Simulation summary

monoclinic ErNaO$_{8}$S$_{2}$ (space group P2$_{1}$/m, no. 11) | r2SCAN shifted to the HSE06 gap | refractive index n (λ → ∞) 1.62 | high-frequency relative permittivity 2.63 | 589 nm refractive index 1.63 | Δn (long-wavelength limit) 0.053 | Δn at 589 nm 0.056 | Abbe value 79
orthorhombic Ga$_{2}$S$_{3}$ (space group Imm2, no. 44) | r2SCAN shifted to the HSE06 gap | refractive index n (λ → ∞) 2.34 | high-frequency relative permittivity 5.48 | 589 nm refractive index 2.45 | Δn (long-wavelength limit) 0.053 | Δn at 589 nm 0.053 | energy at which direct absorption first reaches 1 per micrometre 2.99 eV; vs lab value: Ga2S3 (β, monoclinic, Cc): size of the birefringence 0.0239 (single crystal); Ga2S3 (γ, F-43m): electronic permittivity 5.8 (298 K, infrared reflectivity)
La2MnZrS6 (space group P21/c) | r2SCAN shifted to the HSE06 gap | refractive index n (λ → ∞) 2.69 | high-frequency relative permittivity 7.21 | 589 nm refractive index 2.95 | Δn (long-wavelength limit) 0.086 | Δn at 589 nm 0.141 | energy at which direct absorption first reaches 1 per micrometre 2.50 eV
monoclinic Ag$_{3}$As$_{11}$ (space group Cm, no. 8) | r2SCAN+rVV10 shifted to the HSE06 gap | refractive index n (λ → ∞) 3.55 | high-frequency relative permittivity 12.6 | 589 nm refractive index 4.73 | Δn (long-wavelength limit) 0.135 | Δn at 589 nm 0.196 | energy at which direct absorption first reaches 1 per micrometre 1.49 eV
monoclinic C$_{7}$H$_{5}$N$_{3}$S$_{2}$ (space group P2$_{1}$/c, no. 14) | r2SCAN+rVV10 shifted to the HSE06 gap | refractive index n (λ → ∞) 2.01 | high-frequency relative permittivity 4.03 | 589 nm refractive index 2.15 | Δn (long-wavelength limit) 0.579 | Δn at 589 nm 0.752 | Abbe value 6.8
orthorhombic Cl$_{2}$O$_{2}$U (space group Pnma, no. 62) | r2SCAN shifted to the HSE06 gap + SOC | refractive index n (λ → ∞) 1.97 | high-frequency relative permittivity 3.89 | 589 nm refractive index 2.07 | Δn (long-wavelength limit) 0.182 | Δn at 589 nm 0.284 | Abbe value 10
rhombohedral AcH$_{6}$Rh (space group R$\bar{3}$m, no. 166) | r2SCAN shifted to the HSE06 gap | refractive index n (λ → ∞) 2.39 | high-frequency relative permittivity 5.72 | 589 nm refractive index 2.52 | Δn (long-wavelength limit) 0.005 | Δn at 589 nm 0.006 | Abbe value 13
rhombohedral LaO$_{6}$RhSr$_{3}$ (space group R$\bar{3}$c, no. 167) | r2SCAN shifted to the HSE06 gap | refractive index n (λ → ∞) 2.06 | high-frequency relative permittivity 4.24 | 589 nm refractive index 2.11 | Δn (long-wavelength limit) 0.095 | Δn at 589 nm 0.103 | Abbe value 28